Computed values

| formula | system | functional | remark | formation energy (charge -1) [eV] |
|---|---|---|---|---|
| F on O's site in amorphous InGaZnO4 (cooled at 3 K/ps) | at an O site originally bonded to Zn at 2.02 Å, In at 2.07 Å, Zn at 2.10 Å, In at 2.12 Å, Fermi level at the conduction band minimum, against ½F2 and ½O2 | DD-PBE0 | a learned potential made the glass; not checked against measurements; one site in one model; the ion has left its site, so it's more like an interstitial near a neutral vacancy | 0.10 |